Calculated properties

[optB88-vdW] Sr3PdP4 [#71]: density of states within about 0.4 eV of the Fermi level = 0.300 states/eV per atom
[HSE06] WTi2VO8 [#65] (remark: not the ground state): net magnetic moment = 0.25 μB/atom